DFT results

Q: What does r2SCAN+U, Reuss's bound at 300 K give for Li2VO3 in C2/m, no. 12?
A: The Reuss bound on the bulk modulus at room temperature calculated with r²SCAN+U is 103.4 GPa.

Task: estimate the r2SCAN+U, Reuss's bound at 300 K result for Er2Mo2O7 in P1, no. 1.
Answer: Reuss bound on the bulk modulus at room temperature calculated with r²SCAN+U 151.6 GPa

Q: What does r2SCAN+U, Reuss's bound at 300 K give for Pt2TiO6 in Pnnm, no. 58?
A: The Reuss bound on the bulk modulus at room temperature calculated with r²SCAN+U is 224.3 GPa.